Simulation summary

HSE06 ΔSCF on r2SCAN geometries gives a Zn atom (neighbours O at 1.97, 2.05 and 2.18 Å; H at 1.72 and 1.77 Å; nearest metal Zn at 2.69 Å; 1.7 Å from the defect) at an O vacancy holding two H (charge 0; as two H on metals; the missing O was bonded to 1 Ga and 3 Zn; nearest metals Zn at 1.7 Å, Zn at 1.9 Å, Zn at 2.5 Å, Ga at 3.1 Å and In at 3.4 Å) in a-InGaZnO4 (remark: not checked against measurements; a learned potential made the glass) a core-level Zn 2p binding-energy shift (relative to its element's mean in the defect-free film) of 0.11 eV.